According to DFT-HSE06, Ge on Si's site near the interface of SiO2 on Si0.75Ge0.25(001) strained to Si (d = 3.0 Å from interface 1 into a-SiO$_2$, local coordination 4 × O) (remark: one site in one model; shallow levels aren't counted) has a stable charge across the gap of Si0.75Ge0.25 of 0.00 e.

At the DFT-r2SCAN level, Al on Si's site near the interface of pseudomorphic Si0.75Ge0.25 on Si(001) (Si side of interface 1, 2.0 Å in, site bound to 4 Si) (remark: one site in one model; shallow levels aren't counted) shows a stable charge across the gap of Si0.75Ge0.25 of -1 e.